LAK on r²SCAN geometries run on amorphous InGaZnO4 of low density (5.24 g/cm³), O atom (neighbours Ga at 1.81 Å (which has 3 O), In at 2.15 Å (5 O), In at 2.18 Å (5 O); 2.79 Å from the defect) at an O vacancy (charge +1; the missing O was bonded to 2 Ga and 2 Zn; nearest metals Ga at 1.7 Å, Ga at 1.9 Å, Zn at 2.5 Å, Zn at 3.3 Å and Zn at 3.7 Å) (remark: not checked against measurements; a learned potential made the glass; this form is never the stable one in HSE06) finished: isotropic ¹⁷O hyperfine coupling = -50.0 MHz, principal ¹⁷O hyperfine value (smallest in size) = -38.9 MHz, principal ¹⁷O hyperfine value (middle in size) = -39.3 MHz, principal ¹⁷O hyperfine value (largest in size) = -71.9 MHz
DFT-r2SCAN run on W in Im-3m, under a constant hydrostatic pressure of 8 GPa, in shear on (112) along [-1-11], other stresses relaxed, stress and strain counted from the hydrostatic state finished: strain enthalpy (at 1.4% shear strain) = 1.7 meV/atom, strain enthalpy (at 3.5% shear strain) = 10.6 meV/atom, strain enthalpy (at 7% shear strain) = 41.3 meV/atom, strain enthalpy (at 10.5% shear strain) = 89.0 meV/atom, strain enthalpy (at 14% shear strain) = 150.0 meV/atom, strain enthalpy (at 17.5% shear strain) = 218.4 meV/atom
optB88-vdW//rev-vdW-DF2 run on Mo(NH2)Br3(ad) → Mo(HBr)(NH)Br2(ad) step on the Mo/N termination of β-Mo2N(001) (remark: the same calculation in rev-vdW-DF2 missed its lab check) finished: activation barrier from the adsorbed reactant = 2.92 eV
optB88-vdW//rev-vdW-DF2 run on C(CH2CH3)(SiI3)CHCHCHCH ring adsorbed on Ni/Si-terminated NiSi(111) (remark: the same calculation in rev-vdW-DF2 missed its lab check on binding energies) finished: harmonic free energy of adsorption at 10 Pa (200 °C) = -0.19 eV, harmonic free energy of adsorption at 10 Pa (300 °C) = 0.16 eV, harmonic free energy of adsorption at 10 Pa (400 °C) = 0.51 eV
transition-state theory on r²SCAN+rVV10 run on amorphous TiO2 surface with an OH density of 4.1 nm⁻², MoO2Cl2 adsorbed on a full inhibitor layer of butylphosphonic acid (bound by BuPO3H2 + OH* → PC4H10O3* + H2O; 3.4 per nm²), cell footprint 1.46 nm², gas pressure set to 10 Pa (remark: not checked against measurements; one patch of a glass that a learned potential made; with estimated vibrations) finished: log10 of the equilibrium fractional coverage by the intact molecule, ignoring reactions (400 °C) = -8.8
DFT-PBEsol run on rutile-type TiO2 with 1 Zr substituted for Ti per 8 formula units, (110) film clamped to the lattice of RuO2, space group P1, the ideal rutile cell's axes a ≤ b, single domain at 0 K and fixed strain (remark: the same calculation in r2SCAN+rVV10 missed its lab check; a very soft mode makes the permittivity uncertain normal to the film; functionals give different space groups; for one orientation of the dopants; the cell is polar, so this may be a frozen ferroelectric's response; undoped rutile TiO2 comes out much too soft) finished: lowest principal static permittivity = 167, middle principal static permittivity = 237, highest principal static permittivity = 1200
DD-r²SCAN run on α-quartz silica, Nb incorporated on the Si sublattice (Nb_Si), most favourable atomic arrangement for each defect charge (remark: the supercell may bias an open shell's anisotropy; not checked against measurements) finished: lowest principal value of the elastic dipole (positive if it expands the crystal) (charge -1, Fermi level at the valence band top) = 0.6 eV, middle principal value of the elastic dipole (positive if it expands the crystal) (charge -1, Fermi level at the valence band top) = 4.8 eV, highest principal value of the elastic dipole (positive if it expands the crystal) (charge -1, Fermi level at the valence band top) = 9.8 eV
DFT-r2SCAN run on C in Fd-3m, Co on C's site (remark: this charge state isn't settled) finished: Bader charge of the Co atom (defect charge -1) = 0.68 e
rev-vdW-DF2 run on Al(CH3)3* on Al/Ni-terminated NiAl(110) precovered with 5.3 CH3/nm², 0.94 nm² of surface per periodic cell finished: net Bader charge on the adsorbate = -0.14 e, work function change on adsorption = 0.17 eV, highest harmonic wavenumber of the adsorbate = 3033 cm-1
transition-state theory on rev-vdW-DF2//r²SCAN+rVV10 run on bare TiN(100), reaction hexyne → C6H10* (in which its C bonds to the surface's N; hexyne = 3-hexyne), 1.16 nm² cell, gas at 10 Pa (remark: this method missed its lab check on sticking probabilities; with estimated vibrations) finished: log10 of the rate constant of the reaction from the adsorbed state in s⁻¹ (250 °C) = 4.9
DFT-HSE06 run on w-aluminum nitride, Mn incorporated on the Al sublattice (Mn_Al), neutral charge state, spin magnetic moment 4 μB finished: on-site force constant of Mn (softest direction) = 15.2 eV/Å², on-site force constant of Mn (intermediate direction) = 15.2 eV/Å², on-site force constant of Mn (stiffest direction) = 19.5 eV/Å²
rev-vdW-DF2 run on bare silicon (001) surface with a 2×1 reconstruction, band of the rock of SiH2 bonded to Si (mixed with the wag of SiH2 bonded to Si; one mode per cell) at the reacting site after the step Si2H6(g) → Si2H5* + H* (at the two atoms of one dimer (bare Si and bare Si)), cell covering 2.4 square nanometres (remark: not checked against measurements; the product may have lower forms) finished: infrared intensity (per cell, field normal to the surface) = 14 km/mol